Calculated properties

Calculations on a (001)-oriented Co₈Mn surface in I4/mmm, tetragonal (t_film = 5.2 Å) with MEAM (force field) yield an E_surf of 2.07 J/m².
Calculations on a Nb dopant on a Ti site (NbTi) (6-fold site) in CoTi₂ in Fd-3m, cubic (1-in-16 replacement) with OFR2 (remark: doubtful: it includes the strain energy of another functional's geometry) yield an energy of substitution of 0.50 eV.
With r²SCAN, we obtain for a vanadium dopant on a Mo site in CaMoO₄ in I4₁/amd, tetragonal (1-in-6 replacement) a net spin magnetization integrated over the cell of 1 μB and a largest on-site spin moment of 0.239 μB.
With r²SCAN, we obtain for Cu₂GeSe₂Te in Cmc2₁, orthorhombic a mean Te–neighbor distance (4 nearest neighbors) of 2.612 Å.
With r²SCAN, we obtain for a Cl dopant on a S site (ClS) (site 1 of 5) in CdS₅SeZn₅ in Cm, monoclinic (1-in-15 replacement) a cell parameter a of 6.718 Å, a lattice parameter b of 3.879 Å, a lattice parameter c of 19.67 Å, a ⟨d⟩ from the doped site to its 4 NNs of 2.638 Å and a relative variation of the volume per atom of 1.084 %.
Calculations on SbSiTi in P4/nmm, tetragonal with WC yield an electronic density of states near the Fermi level (within about 0.2 eV) of 0.461 states/eV per atom.
Calculations on Pt3Sn4 in R-3m with GGA-PBEsol yield an incompressibility of 126 GPa.
With r²SCAN+rVV10, we obtain for a sheet of CaPb2O2Cl2 in C2/m (2 layers) an E_vac − E_VBM of 6.28 eV.
Calculations on a Fe dopant on a Rh site (FeRh) in CuNbPtRh in I-4m2, tetragonal (1-in-8 replacement) with r²SCAN+rVV10 yield an energy of substitution of 1.30 eV.
With HSE, we obtain for a neutral Si-on-Sn antisite defect (SiSn) (next to 4 Sn) in SiSn in P2/m, monoclinic (24-site supercell, μ_Sn at the Sn-rich limit) (remark: doubtful: it includes the strain energy of another functional's geometry) an energy of formation of -0.61 eV.
Calculations on a B dopant on a Hg site (BHg) in cinnabar-type HgSe (1-in-12 replacement) with r²SCAN+rVV10 yield an energy of substitution of 1.79 eV.
Calculations on In substituting for Al (next to 12 Al) in Cu2Al5 in R-3m (1 in 35) with r²SCAN+rVV10 yield an electronic density of states near the Fermi level (within about 0.4 eV) of 0.329 states/eV per atom.